First-principles data

HSE06-D3(BJ)//r2SCAN+rVV10 gives the reaction GeH4(g) → GeH3* + H* (dissociative adsorption; GeH3 goes to the Ga atom and H to the Sb atom) at two bonded surface atoms (bare Ga and bare Sb) on clean GaSb(110) (1.58 nm² cell) (remark: r2SCAN+rVV10 missed its lab check on barriers) an activation energy from the adsorbed state of 1.04 eV, an apparent barrier referenced to separated reactants of 0.57 eV, a reverse barrier height Eb,rev of 0.76 eV and an Ea,overall (largest energy increase from any state to a later one) of 1.04 eV.

HSE06-D3(BJ)//r2SCAN+rVV10 gives the reaction O-H* + Sn(iPr)(NMe2)3 → O-Sn(iPr)(NMe2)2* + HNMe2 (first ligand exchange) on hydroxylated β-Ga2O3(010), with 5.8 terminal OH and 5.8 bridging OH per nm² (1.37 nm² cell) (remark: r2SCAN+rVV10 missed its lab check on barriers; a lower path may exist) an activation energy from the adsorbed state of 0.21 eV, an apparent barrier referenced to separated reactants of -1.15 eV, a reverse barrier height with respect to the products in their adsorbed state of 0.47 eV and an overall activation energy, largest rise from any state to a later one, with desorption included of 0.23 eV.

DD-PBE0 on HSE06 geometries predicts that the silicon-vacancy pair (Si(As)–V(Ga)) in GaAs (charge -1, spin 1/2, about Cs symmetry, nucleus: Si with 3 Ga at 2.40 Å, part of the defect, 4.15 Å from the atom with the most spin) (remark: this charge is never the stable one) has an integrated spin magnetization in the atom's Voronoi volume of 0.002 electrons.

transition-state theory with Eckart tunneling on r2SCAN-D4//ωB97X-D3(BJ) gives the bimolecular gas-phase exchange HfH3(CH3O) + SiH4 → HfH4 + SiH3OCH3 (remark: not checked against measurements; in ωB97M-V at 300 °C it's limited by the products' separation, so only an upper bound) a common logarithm of the high-pressure limiting rate coefficient in cm³ molecule⁻¹ s⁻¹ at 100 °C of -29.7, a common logarithm of the high-pressure limiting rate coefficient in cm³ molecule⁻¹ s⁻¹ at 200 °C of -25.3, a common logarithm of the high-pressure limiting rate coefficient in cm³ molecule⁻¹ s⁻¹ at 300 °C of -22.4 and a common logarithm of the high-pressure limiting rate coefficient in cm³ molecule⁻¹ s⁻¹ at 400 °C of -20.4.

RPBE gives Ga at the Σ13 (510) symmetric tilt grain boundary about [001] in bcc Mo (area per solute atom of 0.76 nm²) (remark: only its sign in r2SCAN was checked against measurements) a Rice-Wang ΔW_sep per solute, most favorable free-surface site on either side of the fracture (< 0 embrittling) of -1.17 eV.

PBE0-D3(BJ)/SMD//B3LYP-D4 predicts that Ge–Ge bond breaking in Ge(GeH3)3–GeH3 by F⁻ accompanied by NH4⁺ in aqueous medium, a molecular model of germanium (3 additional explicit water molecules, 1 M preassociated etchant, direct pathway without adduct formation) (remark: this method missed its lab check) has a Gibbs free energy of the reactant complex relative to the separated reactants at 25 °C of 24.6 kJ mol⁻¹, a relative free energy of the post-cleavage intermediate carrying a new group on its center (25 °C, sum of isolated reactants set to zero) of 147.0 kJ mol⁻¹, a relative Gibbs energy of TS2 (hydrogen transfer, 25 °C, separated reactants as zero) of 171.1 kJ mol⁻¹ and a free energy of the product complex with respect to the isolated reactants at 25 °C of 87.1 kJ mol⁻¹.

PBEsol ΔSCF on r2SCAN geometries gives Al on Si's site next to Si on C's site in 4H-SiC [P63mc] (4H polytype, charge +1, on the Si site with 4 C at 1.88 to 1.89 Å and the C site with 4 Si at 1.89 Å, atom: Al with 4 C at 1.92 to 2.25 Å and 4 Si at 2.47 to 2.57 Å, part of the defect) (remark: such values missed their lab check, which had only other elements; less sure, as charge may have moved towards the hole) an Al 2p BE shift referenced to the aluminum-on-silicon defect with charge -1 of 1.58 eV.

optB88-vdW//rev-vdW-DF2 gives the reaction SiH3Cl* → SiH2Cl* + H* on Si-terminated tetragonal MoSi2(112) precovered with 16.9 F per nm² (1.24 nm² cell) (remark: the same calculation in rev-vdW-DF2 missed its lab check on clean surfaces' barriers; the surface itself rearranges; the layer rearranges into a higher form than its reference, and a lower one may exist; the layer has a lower arrangement that the search missed; may include a further rebuilding of the surface) a transition-state energy relative to the separately adsorbed products of 0.86 eV.